AlAs (aluminium arsenide), V_{Al}-H_{i} associate, charge -2, atom: As with 1 H at 1.51 Å and 3 Al at 2.46 Å, 1.5 Å from the defect; r2SCAN ΔSCF (remark: such values missed their lab check; one k-point can split like atoms by about 0.3 eV); As 3d core-level shift relative to the perfect crystal -0.16 eV; As 3d initial-state CLS vs. defect-free bulk -0.31 eV; screening contribution to the As 3d binding-energy shift with respect to the pristine crystal 0.15 eV
GaAs (gallium monoarsenide), Mg_{Ga}-H_{i} associate, charge 0, atom: As with 1 H at 1.52 Å and 3 Ga at 2.46 to 2.49 Å, 1.5 Å from the defect; r2SCAN ΔSCF (remark: such values missed their lab check; one k-point can split like atoms by about 0.3 eV); As 3d core-level shift relative to the perfect crystal 0.70 eV; As 3d initial-state CLS vs. defect-free bulk 0.52 eV; screening contribution to the As 3d binding-energy shift with respect to the pristine crystal 0.18 eV
Al2O3/In0.5Ga0.5As(001) stack (As-terminated substrate), As atom (bonded to 1 H at 1.52 Å, 1 Ga at 2.45 Å and 2 In at 2.60 to 2.61 Å; bonded to the added H; 9.4 Å into the In0.5Ga0.5As from the other interface) at As on Ga's site with added H (charge +1; 8.8 Å into the In0.5Ga0.5As from the interface) in a stack; PBEsol ΔSCF on HSE06 geometries (remark: atoms' shifts narrowly missed their lab check; one small model of the interface; the alloy is an ordered stand-in); As 3d core-level shift (CLS) referenced to the same atom in the defect-free cell 0.03 eV; initial-state part of the defect-induced As 3d BE shift (same atom, with vs. without the defect) -0.08 eV; final-state term of ΔE_B(As 3d) relative to the same atom in the defect-free model 0.11 eV